DFT results

Within DFT-HSE06, B1 PbSe is found to have a calculated bandgap energy of 0.68 eV. In the lab, PbSe (Fm-3m) shows a band gap of 0.28 eV (direct).

A two-dimensional (2D) nanosheet of ordered NiSe0.5Te0.5 was studied in DFT-PBE (remark: doubtful), where its vacuum work function equals 4.91 eV.